Simulation summary

1. Si(111) covered by 1 ML H (one per top Si atom), etch step (*Si)2SiF2 + HCl(g) → (*Si)SiClF2 + *SiH (HCl breaking the Si-Si back bond; once the site has reacted with 1 HF), 1.15 nm² surface cell: r²SCAN+rVV10 zero-point correction to the activation barrier (from the adsorbed state) -0.07 eV, zero-point correction to the transition-state energy (relative to the separated reactants) -0.03 eV, zero-point correction to the adsorption energy before reaction 0.04 eV, zero-point correction to the reaction energy (from the separated reactants to the product) 0.07 eV
2. α-cristobalite SiO2(101) at a hydroxyl coverage of 4.9 nm⁻² (one OH per silanol Si), reaction O-H* + Si2H6 → O-SiH2(SiH3)* + H2 (first ligand exchange), 1.63 nm² supercell: r²SCAN+rVV10 zero-point correction to the activation barrier (from the adsorbed state) -0.09 eV, zero-point correction to the transition-state energy (relative to the separated reactants) -0.06 eV, zero-point correction to the adsorption energy before reaction 0.03 eV, zero-point correction to the reaction energy (from the separated reactants to the separated products) -0.15 eV